[SevenNet-0 (machine-learned potential)] KNaMnH6 in F-43m (remark: doubtful: the cell and its end members may not have kept one structure): ΔH_mix relative to K₂MnH₆ (Fm3̄m) and Na₂MnH₆ (Fm3̄m) = 13.26 meV/atom